crystal	symmetry	case	functional	remark	result
amorphous 1:4:1 indium-gallium-zinc oxide	-	O atom (neighbours Ga at 1.84 Å (which has 5 O), Ga at 1.89 Å (5 O), Ga at 2.01 Å (6 O)), quenched sample no. 3, free of defects	DFT (r2SCAN)	not checked against measurements; a learned potential made the glass	initial-state ΔBE(O 1s) vs. the O mean in the defect-free film -0.51 eV
Si(100)-(2×1), with one OH and one H on each dimer, and every OH on the same side of the row	-	band of the Si-O stretch of OH bonded to Si (3 modes per cell) at the reacting site before the step O-H* + HfCl4 → O-HfCl3* + HCl, 1.2 nm² cell	DFT (PBEsol)	-	average length of the bonds undergoing the stretching vibration 1.677 angstrom
SiH2CH3 adsorbed on Si-terminated tetragonal WSi2(112) precovered with 4.0 N(CH3)2 per nm²	-	1.24 nm² cell	rev-vdW-DF2	this method missed its lab check on clean surfaces; an adsorbed state may be short-lived	change in E_ads with respect to the pristine surface (positive = less strongly bound) 0.53 eV
HfZrO4	Pc	N on O's site, on the O site with 2 Hf + 2 Zr neighbours at a mean 2.19 Å, net spin 1 μB at charge 0 and 0 μB at charge -1, in a metastable form at charge 0	DFT (r2SCAN)	one charge is never the lowest (negative U); such barriers missed their lab check, and real ones can be far lower	classical electron trapping barrier from configuration-coordinate potential energy curves, defect charge 0 before capture 1.29 eV; Marcus-theory energy barrier to electron capture, initial charge 0 1.58 eV
GeSe2 (amorphous)	-	reaction Ge-Se + HCl → Ge-Cl + H-Se of one molecule with one Ge-Se bond, at a typical Ge–Se–Ge linkage of 107°, breaking bond 2.35 Å, target Ge bonded to 4 Se, leaving Se to 2 Ge	transition-state theory on r2SCAN+rVV10	not checked against measurements; a learned potential made the glass; the highest of 2 saddles; no tunnelling or back reaction	pre-exponential factor including the ZPE term at 900 °C (log10 of the value in s⁻¹) 13.0
α-cristobalite SiO2(101) slab bearing 4.9 single silanols (≡Si-OH) per square nanometer of surface	-	band of the Hf-O stretch of OH bonded to Hf and Ti (mixed with the Hf-O stretch of O bonded to Hf and Ti; skeletal bend at Ti bonded to three Cl and two O; one mode per cell) at the reacting site after the step Hf-O-H* + TiCl4 → Hf-O-TiCl3* + HCl (earlier: HfCl4 binds at O-H and loses Cl as HCl, then H2O replaces the grafted group's Cl with OH, releasing HCl (three times)), cell covering 1.6 square nanometres	DFT (PBEsol)	not checked against measurements; the product may have lower forms	out-of-plane IR intensity per cell 4.7 km/mol
Zn at the Ir/TaN coincidence phase boundary, (111) plane of Ir against the Ta-terminated (0001) plane of WC-type TaN	-	one impurity atom per 1.02 nm², near-coincidence match of 16:13 surface cells, in-plane rotation 13.9°, misfit accommodated by straining TaN 2.7% and 2.7%	DFT (r2SCAN)	not checked against measurements; an idealized interface, with no sites tried inside the TaN; the host has moments that may be an artifact; the conductor would break within itself first	ΔE_seg^s, bulk Ir substitutional site → Ir fracture surface (negative if segregation is favored) -0.80 eV
atomic Cl adsorbed on Si-terminated CoSi2(111) precovered with 3.4 (EtCp) per nm²	-	1.49 nm² of surface per periodic cell	rev-vdW-DF2	this method missed its lab check on clean surfaces; the layer rearranges into a lower form than its reference	energy of adsorption (negative = exothermic) -2.93 eV